[ωB97M-V//PBE0-D3(BJ)] the gas-phase reaction CaEt2 → CaHEt + C2H4 (remark: not checked against measurements; the saddle lies below the separated products): Δ‡H at 298 K (one step) = 73.6 kJ mol⁻¹, ΔG^‡ for one step at 298 K, 1 bar = 74 kJ mol⁻¹, ΔG^‡ for one step at 500 K, 1 bar = 74 kJ mol⁻¹, ΔG^‡ for one step at 700 K, 1 bar = 74 kJ mol⁻¹
[PBE0-D3(BJ)//ωB97X-D3(BJ)] gas-phase ligand-exchange reaction Ga(CH3)3 + SiH3N(CH3)2 → Ga(N(CH3)2)(CH3)2 + SiH3CH3 (remark: not checked against measurements): ΔH‡(298 K) relative to separated reactants on the singlet surface = 43.6 kJ mol⁻¹
[r2SCAN on an unrelaxed geometry taken from a crystal] gaseous Ir(hfac)(C2H4)2, from the crystal with space group Pnma, 4 formula units per primitive cell, hypothetical packing copied from the Rh analogue: energy of the S = 1 state relative to the S = 0 state = 224 kJ/mol
[LDA] wurtzite-type AlN substituted with zinc on 18.8% of the cation sites and compensating nitrogen vacancies on 6.25% of the nitrogen sites, zero stress, one Al39Zn9N45 special quasirandom structure (SQS), single-domain (remark: not checked against measurements): e33 = 1.49 C/m2, e31 = -0.53 C/m2, e15 = -0.33 C/m2, effective thin-film piezoelectric coefficient e31,f = -1.05 C/m2
[r2SCAN+rVV10] a single Pt adatom on bare GaN(10-10): shortest interatomic distance to N at the top of the lowest hopping barrier = 2.26 Å, height h at the TS of the most favorable hop, above the top atom of the clean surface = 1.56 Å, Bader charge at the saddle point of the lowest-barrier hop = -0.17 e, abs(μ_spin) on the adatom (Hirshfeld, easiest-hop saddle) = 0.06 Bohr magnetons
[HSE06 on r2SCAN geometries] amorphous InGaZnO4 quenched at 3 K/ps, O atom (bonded to 2 Ga and 1 Zn; to 3 Ga and 1 Zn without the defect; 3.18 Å from the defect) at an O vacancy (charge +2; the missing O was bonded to 1 In and 2 Ga; nearest metals Ga at 2.2 Å, In at 2.5 Å, Ga at 2.7 Å, Ga at 3.2 Å and In at 3.7 Å) (remark: such values missed their lab check; a learned potential made the glass; includes a lasting rearrangement of the glass): ¹⁷O QCC (C_Q) = -4.89 MHz
[transition-state theory on PBE0-D3(BJ) with Lindemann falloff] gas-phase reaction Ti(CH3)2Cp2 → Ti(CH2)Cp2 + CH4 (remark: the same calculation in ωB97M-V missed its lab check on main-group rates): log10 k (s⁻¹) at 300 °C in 100 Pa N2 = 0.9
[DD-RSH-CAM] wurtzite BeO [P63mc], interstitial F: F–Be nearest-neighbour bond length for charge +1 = 1.66 Å, F–Be nearest-neighbour bond length for charge -1 = 1.56 Å
[ωB97M-V//ωB97X-D3(BJ)] gas-phase dissociation SiH2(NsBu2)⁺ → SiH(NsBu2)⁺ + H (remark: not checked against measurements): 0 K dissociation energy = 3.80 eV
[r2SCAN with HSE06 band edges + a polaron self-interaction correction] monoclinic zirconium dioxide [P2_1/c], interstitial potassium atom (K_i) (remark: a lower state may be missing; the host's gap may be too narrow): (+/0) thermodynamic transition level above the valence band edge = 4.50 eV, (+/0) thermodynamic transition level below the conduction band edge = 0.70 eV
[scalar-relativistic PBE0] S–Rb pair (neutral atoms, isolated), lowest state found, impact parameter b = 0, vs. E_cm (remark: not checked against measurements): distance of closest approach at 1 eV = 1.970 Å, distance of closest approach at 3 eV = 1.849 Å, distance of closest approach at 10 eV = 1.613 Å, distance of closest approach at 30 eV = 1.337 Å, distance of closest approach at 100 eV = 1.048 Å, distance of closest approach at 300 eV = 0.774 Å
[LAK on r2SCAN geometries] amorphous In-Ga-Zn oxide (In:Ga:Zn = 1:1:2), O atom (bonded to 2 Ga and 1 Zn; 3.72 Å from the defect) (the lower in coupling of 2 such) at interstitial H (charge +1; as a hydroxyl; nearest metals Zn at 2.4 Å, Zn at 2.6 Å, Zn at 2.9 Å, In at 2.9 Å and In at 3.4 Å) (remark: such values missed their lab check; a learned potential made the glass): ¹⁷O QCC (C_Q) = 3.83 MHz
[transition-state theory on rev-vdW-DF2//r2SCAN+rVV10] amorphous Si3N4, surface groups: 4.3 NH2/nm² + 4.3 NH/nm², reaction NH2* + aniline → NHPh* + NH3, 1.16 nm² supercell, gas pressure 10 Pa (remark: this method missed its lab check on sticking probabilities; its edge-sharing tetrahedra may be unusually reactive; one patch of a glass that a learned potential made; the slab has a lower form; with estimated vibrations): log10(k_−1/s⁻¹) for the reverse step at 250 °C = -3.1, log10 of the reactive uptake coefficient at 250 °C = -14.8
[PBEsol] cubic ruthenium aluminide [Pm-3m], (6 -1 1) facet, unreconstructed, vicinal to Al-ended (100), third lowest-energy edge termination in PBEsol at midway chemical potentials, whose least coordinated atom is Al with 7 neighbours, with 1 fewer Al atom per period than the crystal and its terraces would have (remark: not checked against measurements): surface energy σ (chemical potentials midway between the pure elements' limits) = 2.0 J/m^2
[r2SCAN with HSE06 band edges] monoclinic HZO [P2_1], interstitial boron atom (B_i), ordered alloy (remark: a lower state may be missing; the host's gap may be too narrow): (3+/+) thermodynamic transition level above the valence band edge = 4.06 eV, (3+/+) thermodynamic transition level below the conduction band edge = 1.65 eV, (+/-) thermodynamic transition level above the valence band edge = 4.10 eV, (+/-) thermodynamic transition level below the conduction band edge = 1.61 eV
[B3LYP-D4/C-PCM] GaN cluster model GaCl2(H2O)-NH2 in the intermediate state of its Ga–N bond-breaking reaction with HBr in water, 3 further explicit waters, etchant at 1 mol/L, its parts already together, a path on which the metal first binds the new group; at this point: with the bond whole and a new group other than water on the metal: length of the Ga–N bond to the leaving group = 1.983 Å, d(Ga–Br) of the new bond = 2.353 Å, ∠(new ligand–central atom–leaving group) = 108 degrees
[LAK + Landauer transport] the (11-21) twin boundary in WC-type TaN (remark: the same calculation in r2SCAN missed its lab check on pure metals' clean boundaries; sensitive to the cell, as the crystal has few channels): AR = 41.1 fΩ m², average probability of electron reflection = 52.7 %, Landauer conductance per unit cross-sectional area = 0.01281 ×10¹⁵ S/m²
[HSE06 on r2SCAN geometries] amorphous In-Ga-Zn oxide (In:Ga:Zn = 5:1:3), O atom (bonded to 2 In and 2 Zn; 3.66 Å from the defect) at interstitial H (charge +1; as a hydroxyl; nearest metals In at 2.5 Å, In at 2.5 Å, In at 3.0 Å, In at 3.0 Å and In at 3.0 Å) (remark: such values missed their lab check; a learned potential made the glass): ¹⁷O QCC (C_Q) = 2.51 MHz
[HSE06] low quartz (silicon dioxide), germanium–boron complex (Ge_Si–B_Si), charge +1, spin 1, about C1 symmetry, nucleus: O with 1 B at 1.46 Å and 1 Si at 1.69 Å, with the most spin (remark: HSE06, which gave the structure, may spread the hole too far): isotropic part of the ¹⁷O hyperfine tensor = -20.5 MHz, ¹⁷O dipolar hyperfine coupling T (A∥ = a_iso + 2T) = -46.0 MHz, ¹⁷O nuclear quadrupole coupling e²Qq/h = 9.87 MHz, asymmetry of the EFG tensor = 0.67, Voronoi spin population of the atom = 0.569 electrons, N_s↑ − N_s↓ in the atom's PAW sphere = 0.009 electrons
[ωB97M-V//ωB97X-D3(BJ)] gas-phase dissociative ionization e⁻ + SnMe3(SiCl3) → SnMe3 + SiCl3⁺ + 2 e⁻ (remark: not checked against measurements): thermochemical onset at 0 K = 10.81 eV
[rev-vdW-DF2] Si2Cl6 adspecies on the Si termination of Mo3Si(110): ΔZPE_ads = 0.01 eV, net charge of the adsorbed species by Bader analysis = -0.18 e, ΔΦ (after minus before adsorption) at one adsorbate per 1.35 nm² = -0.33 eV, highest unscaled harmonic adsorbate frequency ω_max = 569 cm^-1
[PBEsol] cubic tungsten [Im-3m], randomly distributed C interstitials, 6.0 defects per 100 lattice sites: typical nearest-neighbor distance d(C–C) = 4.02 Å, typical shortest C–W distance for each C atom = 1.96 Å, typical nearest-neighbor distance d(W–W) = 2.67 Å
[LAK on r2SCAN geometries] amorphous indium gallium zinc oxide with an atomic ratio of In:Ga:Zn = 3:1:1, H atom (neighbours Zn at 1.66 Å (which has 4 O), In at 2.01 Å (5 O); nearest O at 2.66 and 2.69 Å) at an O vacancy holding one H (charge -1; as H on metal; the missing O was bonded to 2 In and 2 Zn; nearest metals Zn at 2.0 Å, In at 2.3 Å, In at 2.4 Å, Ga at 2.5 Å and Zn at 2.6 Å) (remark: such values missed their lab check, which had only other elements; a learned potential made the glass; it may ionize in a larger cell; metals trap two of the electrons, and in HSE06 such forms are almost never as stable as charge +1): C_Q(²H) = 0.046 MHz, asymmetry η_Q of the quadrupole coupling tensor = 0.56
[HSE06 on r2SCAN+rVV10 geometries] ZrO2 in the antipolar Pbca structure with a cation-site Ce doping level of 6.25%, in-plane lattice fixed to the polar phase's (001) plane at -2% biaxial strain, most stable orientation of this phase, one Zr30Ce2O64 special quasirandom structure (remark: not checked against measurements): theoretical E_gap (counting any defect levels) = 4.1 eV